Simulation summary

According to HSE06@PBE, Hf3ZrO8 in P-42m, No. 111 has a theoretical smallest valence-to-conduction band gap at the same k-point of 6.502 eV.

According to GFN1-xTB (tight binding), V5NbC3N3 in P3m1, No. 156 has a B0 of 201 GPa.

At the DFT-PBEsol level, HfZrTiN3 in Imm2 (-1.5% biaxial strain in the (001) plane) shows an average DOS within approximately ±0.2 eV of the Fermi level of 0.369 states/eV per atom, a total energy per atom referenced to zero strain of 8.736 meV per atom and a mean in-plane normal stress in the tension-positive convention of -8.617 GPa.

At the CHGNet 0.3.0 (machine-learned potential) level, AgNi in P4/mmm, No. 123 ([001] axis strained uniaxially by -1.2%) shows a volume per atom of 14 Å³ per atom.

According to DFT-PBE, InBN2 in P3m1, No. 156 has an orientationally averaged effective hole mass (harmonic average) of 0.393 mₑ.

At the DFT-PBEsol level, CdSnN2 in R3m, No. 160 shows a volumetric mass density of 6.831 g cm⁻³, an average distance from each atom to its closest neighbor of 2.088 angstrom, a unit-cell edge length a of 3.522 angstrom, a cell parameter along the c axis of 17.59 angstrom and an average distance from the Sn site to its first coordination shell of 1.998 angstrom.

According to AM05, a sheet of Hg2CrO4 (remark: doubtful: it relaxed to a cell whose proportions differ from the given one's by over 8%) has an E_vac − E_CBM of 5.5 eV.

At the DFT-PBEsol level, Hg5Se4Te in I-4m2, No. 119 shows an enthalpy of formation of -0.2 eV/atom.